Calculated properties

Crystal	Symmetry	Theory	Optical dielectric constant (real part, 633 nm)	ε″(633 nm)
monoclinic ZnAu$_2$Pd$_6$	C2/m, #12	r2SCAN meta-GGA	-11	19
rhombohedral Ga$_3$Y$_8$Se$_4$S	R$\bar{3}$m, #166	r2SCAN meta-GGA	1.4	9.1
Cu2PdSe4	Imma	r2SCAN meta-GGA	-4.6	16
orthorhombic PtNiFe$_6$	Cmmm, #65	r2SCAN meta-GGA	-6.4	16
Ag3In2Ga2	C2/m	r2SCAN meta-GGA	-22	30
monoclinic Al$_6$Ga$_2$Sc	C2/m, #12	r2SCAN meta-GGA	-25	39
tetragonal Pd$_{12}$TaY$_3$	P4/mmm, #123	r2SCAN meta-GGA	13	31
BiGe2Te4	Cmcm	r2SCAN+rVV10	-7.6	39
orthorhombic RuMgAs	Pnma, #62	r2SCAN meta-GGA	5.4	17
hexagonal Ir$_6$CrMo	P$\bar{6}$m2, #187	r2SCAN meta-GGA	14	38
trigonal MoMn$_2$Sr$_3$O$_9$	P$\bar{3}$m1, #164	r2SCAN+U	3.5	4.6
orthorhombic In$_2$MgCa	Pnma, #62	r2SCAN meta-GGA	-10	35
Y2Au4Ga3Al	P-4m2	r2SCAN meta-GGA	-4.8	12
GeS	Pmma	r2SCAN+rVV10	5.1	1.5
SrCa2Pd	Cmcm	r2SCAN meta-GGA	-8.7	6.7
orthorhombic AgSe	Cmcm, #63	r2SCAN+rVV10	4.5	3.2
AlGe	P-1	r2SCAN meta-GGA	18	31
monoclinic Ga$_3$ZnSr$_2$	Cm, #8	r2SCAN meta-GGA	8.1	24
orthorhombic ZnAu$_8$Mg$_2$	Immm, #71	r2SCAN meta-GGA	-19	9.3
orthorhombic Sn$_2$IrLa	Cmcm, #63	r2SCAN meta-GGA	2.2	16
Gd6C3Cl5	C2/m	r2SCAN meta-GGA	5.5	4.1
tetragonal InZn$_4$Ag$_5$	P4/mmm, #123	r2SCAN meta-GGA	-16	18
tetragonal ordered HgSn$_{0.5}$Ge$_{0.5}$As$_2$	I$\bar{4}$, #82	r2SCAN+rVV10	7.2	13
orthorhombic AlZn$_2$Ca	Cmcm, #63	r2SCAN meta-GGA	-11	24